Computed values

At the r²SCAN level, Hf<sub>2</sub>Rh<sub>3</sub>Pd<sub>3</sub> (Pmmm, No. 47) shows a formation energy per atom of -0.79 eV per atom.
According to r²SCAN+rVV10, Cs<sub>2</sub>MgCrS<sub>4</sub> (Fddd, No. 70) has a formation energy per atom of -1.28 eV per atom.
According to r²SCAN, Ca<sub>3</sub>Y<sub>2</sub>Pt<sub>4</sub> (P2<sub>1</sub>/c, No. 14) has a formation energy per atom of -1.06 eV per atom.
According to r²SCAN+rVV10, H (Pa-3) has a formation energy per atom of -0.01 eV per atom.
At the r²SCAN+rVV10 level, CaCuBi (F-43m) shows a formation energy per atom of -0.56 eV per atom.
At the r²SCAN level, TbMoO4F (P2_1/c) shows a formation energy per atom of -3.09 eV per atom.
At the r²SCAN level, Nb<sub>2</sub>Ga (P4<sub>2</sub>/mnm, No. 136) shows a formation energy per atom of -0.36 eV per atom.
At the r²SCAN+rVV10 level, Cs<sub>4</sub>HBr<sub>2</sub>F (P2/m, No. 10) shows a formation energy per atom of -1.78 eV per atom.
At the r²SCAN level, Sc<sub>8</sub>CoAu<sub>2</sub> (C2/m, No. 12) shows a formation energy per atom of -0.43 eV per atom.
At the r²SCAN+rVV10 level, K<sub>2</sub>YUTe<sub>4</sub> (P2/m, No. 10) shows a formation energy per atom of -1.46 eV per atom.
At the r²SCAN level, Y3IrPd2 (Cmmm) shows a formation energy per atom of -0.91 eV per atom.
At the r²SCAN level, YRhCu<sub>4</sub> (Cmmm, No. 65) shows a formation energy per atom of -0.32 eV per atom.
At the r²SCAN level, Rb<sub>3</sub>AgSi<sub>4</sub> (Pmmn, No. 59) shows a formation energy per atom of -0.11 eV per atom.
According to r²SCAN+rVV10, K<sub>2</sub>TeSe (Pnma, No. 62) has a formation energy per atom of -1.08 eV per atom.
At the r²SCAN level, Ca<sub>11</sub>Si<sub>9</sub>As<sub>16</sub> (P1, No. 1) shows a formation energy per atom of -0.86 eV per atom.
At the r²SCAN level, CoHf<sub>4</sub>S<sub>8</sub> (C2/m, No. 12) shows a formation energy per atom of -1.62 eV per atom.
According to r²SCAN+rVV10, ZnC<sub>6</sub>H<sub>2</sub>O<sub>4</sub>N<sub>2</sub>·2H<sub>2</sub>O (P-1, No. 2) has a formation energy per atom of -0.73 eV per atom.
At the r²SCAN level, ScCo<sub>6</sub>Al<sub>5</sub> (Cmmm, No. 65) shows a formation energy per atom of -0.48 eV per atom.
At the r²SCAN level, Rh<sub>3</sub>PdB<sub>2</sub> (C2/m, No. 12) shows a formation energy per atom of -0.30 eV per atom.
At the r²SCAN+rVV10 level, K<sub>2</sub>CuU<sub>3</sub>S<sub>8</sub> (R3m, No. 160) shows a formation energy per atom of -1.48 eV per atom.
According to r²SCAN, LaYNi2Al4 (Amm2) has a formation energy per atom of -0.62 eV per atom.
At the r²SCAN level, AgGa<sub>14</sub>Al (P4/mmm, No. 123) shows a formation energy per atom of 0.13 eV per atom.
At the r²SCAN level, Sr2PtSbO6 (C2/m) shows a formation energy per atom of -2.04 eV per atom.
According to r²SCAN, Ti<sub>2</sub>NbFe<sub>3</sub> (P4/mmm, No. 123) has a formation energy per atom of -0.11 eV per atom.
At the r²SCAN level, InZrTe (P4/nmm, No. 129) shows a formation energy per atom of -0.69 eV per atom.
At the r²SCAN level, Mg<sub>4</sub>PdGa<sub>3</sub> (Pmm2, No. 25) shows a formation energy per atom of -0.31 eV per atom.
According to r²SCAN, SrMoO3(SeO3) (P-1) has a formation energy per atom of -2.10 eV per atom.
According to r²SCAN, YZr<sub>2</sub>Ir<sub>3</sub> (P4/mmm, No. 123) has a formation energy per atom of -0.89 eV per atom.
According to r²SCAN, Y<sub>5</sub>RuIr<sub>2</sub> (Pbam, No. 55) has a formation energy per atom of -0.59 eV per atom.
According to r²SCAN+rVV10, BaAg<sub>2</sub>InTe<sub>4</sub> (I-42m, No. 121) has a formation energy per atom of -0.67 eV per atom.
At the r²SCAN level, Ba<sub>4</sub>MgZn<sub>3</sub> (P4/mmm, No. 123) shows a formation energy per atom of -0.11 eV per atom.
According to r²SCAN+rVV10, La<sub>5</sub>As<sub>4</sub>Se (I4/mmm, No. 139) has a formation energy per atom of -1.96 eV per atom.